{"formula": "Sc2InC", "sg": "R-3m", "xc": "TM", "ΔEf [eV per atom]": -0.60}
{"formula": "Sn3S2Se4", "sg": "#156", "xc": "SevenNet-l3i5+D3(BJ) (machine-learned potential)", "frequency of the lowest Γ-point optical mode (negative values denote imaginary frequencies) [cm-1]": 19.55}